Simulation summary

Calculations on Ba₂Zn₂SiPb (P6̄m2) with vdW-DF yield a K0 of 32 GPa.
Calculations on TiSi₃C₄ (R3m) with GGA-PBEsol yield a K0 of 205 GPa.
With MACE-MPA-0 (machine-learned potential), we obtain for HfTa₃Nb₂C₆ (P3m1) a K0 of 348 GPa.
With PET-OMAD-S (machine-learned potential), we obtain for ordered In₀.₆Ga₀.₄N (I4̄m2) a K0 of 147 GPa.
With PET-MAD-S 1.6 (machine-learned potential), we obtain for Ru₄RhAl (P6̄m2) a K0 of 235 GPa.
Calculations on Ti₄Co₂AlGa₅ (I4mm) with GGA-PBEsol yield a K0 of 143 GPa.
Calculations on TiAuIn (F-43m) with PET-OMAD-S (machine-learned potential) yield a K0 of 121 GPa.
Calculations on Ti₃Zn₂Cd (Cmmm) with MACE-MPA-0 (machine-learned potential) yield a K0 of 112 GPa.
With GGA-PBEsol, we obtain for ZrAuAl (P-6m2) a K0 of 138 GPa.
Calculations on SrYSi (P4/nmm) with MACE-MPA-0 (machine-learned potential) yield a K0 of 37 GPa.
Calculations on ordered K₂S₀.₅Te₀.₅ (R3̄m) with GGA-PBEsol yield a K0 of 17 GPa.
With MACE-MPA-0 (machine-learned potential), we obtain for ordered InP₀.₅Sb₀.₅ (R3m) a K0 of 48 GPa.